First-principles data

Q: What does EV93 give for ScPd in Pm-3m?
A: The density of states within about 0.4 eV of the Fermi level is 0.736 states/eV per atom.

Task: estimate the DFT-LDA result for Cu₇Zn in No. 225.
Answer: density of states within about 0.4 eV of the Fermi level 0.284 states/eV per atom